MnPd₉Sc₂ in P4/mmm, neutral oxygen at an interstitial site (Oᵢ), 24-atom cell by WC -> density of states N(E) averaged over approximately E_F ± 0.4 eV 0.658 states/eV per atom, spin polarization near the Fermi level 3.37 %, net magnetic moment of the simulation cell (spin only) 8.631 μB, max. atomic spin moment m_s 4.098 μB
Ni₃Si₄ in C2/m by r2SCAN -> density of states N(E) averaged over approximately E_F ± 0.4 eV 0.305 states/eV per atom
GeMoSi₃W in P4/mmm, neutral silicon vacancy defect (Vac_Si) (next to 1 Ge, 4 Mo, 4 Si and 1 W), 48-atom cell by HSE06 -> density of states N(E) averaged over approximately E_F ± 0.4 eV 0.205 states/eV per atom
PdTe₄ in P-1, neutral palladium vacancy defect (Vac_Pd), 30-atom cell by r2SCAN+D3(BJ) -> density of states N(E) averaged over approximately E_F ± 0.4 eV 0.492 states/eV per atom
SrCa2Ga2 in P4/mbm, La substituting for Sr, 1 in 6 by WC -> density of states N(E) averaged over approximately E_F ± 0.4 eV 0.810 states/eV per atom
Co₂Hf₂In₅Zr₂ in P2/m, neutral zirconium on the cobalt site (Zr_Co), 33-atom cell by HSE12 -> density of states N(E) averaged over approximately E_F ± 0.4 eV 0.360 states/eV per atom
Ag₅Sr in F-43m, zirconium at the strontium position (Zr_Sr), 1 in 4 by r2SCAN -> density of states N(E) averaged over approximately E_F ± 0.4 eV 0.441 states/eV per atom
Ga₂Mg in I4/mmm, aluminum at the magnesium position (Al_Mg), 1 in 9 by r2SCAN+D4 (remark: doubtful) -> density of states N(E) averaged over approximately E_F ± 0.4 eV 0.363 states/eV per atom